Calculations on C-site Cu in zinc-blende SiC (q = +3, Cu displaced from the lattice site on relaxation, similar to a vacancy–interstitial complex, without phonon–carrier scattering) with r²SCAN + T-matrix and Boltzmann transport (remark: this method missed its lab check on dopants that give free carriers; the defect's scattering is probably a little low; may not be converged in the phonon mesh; rough, as it's largely extrapolated to long waves) yield a lattice thermal conductivity κ$_{L}$ (300 K, 1e21 defects/cm³) of 66.8 W m-1 K-1.